Computed values

t-HfO2 / SevenNet-l3i5+D3(BJ) (machine-learned potential) / relative energy E_rel (reference: P21/c structure): 46.05 meV atom⁻¹